Simulation summary

Q: What does Boltzmann equation in PET-MAD, on a structure that the potential relaxed and DFT didn't give for HgPdTeO6 (P-31c) (temperature: 300)?
A: The share of the lattice thermal conductivity that is tunnelling between modes at 300 K by the Boltzmann equation in a learned potential is 5.00 %, the share of the heat-carrying phonons' scattering that is by four-phonon collisions at 300 K by the Boltzmann equation in a learned potential is 7.0 %, the free path beyond which half of the heat is carried at 300 K by the Boltzmann equation in a learned potential is 14.2 nm, the lattice thermal conductivity along a at 300 K by the Boltzmann equation in a learned potential is 5.98 W/(m K), the lattice thermal conductivity along b at 300 K by the Boltzmann equation in a learned potential is 5.98 W/(m K) and the lattice thermal conductivity along c at 300 K by the Boltzmann equation in a learned potential is 2.76 W/(m K).

Q: What does Boltzmann equation in PET-MAD, on a structure that the potential relaxed and DFT didn't give for hexagonal Be3N2 (temperature: 300)?
A: The share of the lattice thermal conductivity that is tunnelling between modes at 300 K by the Boltzmann equation in a learned potential is 5.00 %, the share of the heat-carrying phonons' scattering that is by four-phonon collisions at 300 K by the Boltzmann equation in a learned potential is 6.0 %, the free path beyond which half of the heat is carried at 300 K by the Boltzmann equation in a learned potential is 14.0 nm, the lattice thermal conductivity along a at 300 K by the Boltzmann equation in a learned potential is 19.28 W/(m K), the lattice thermal conductivity along b at 300 K by the Boltzmann equation in a learned potential is 19.28 W/(m K) and the lattice thermal conductivity along c at 300 K by the Boltzmann equation in a learned potential is 20.46 W/(m K).